Calculated properties

DFT (PBEsol) gives wurtzite beryllium oxide (-2.4% uniaxial strain along [1-100]) a calculated lowest direct bandgap of 7.503 eV. When unstrained BeO (P63mc) is measured, the band gap is 10.4 eV.

PET-MAD-S 1.6 (machine-learned potential) predicts that Al3Mo4W (#140) has a volume of 15.3 Å³ per atom.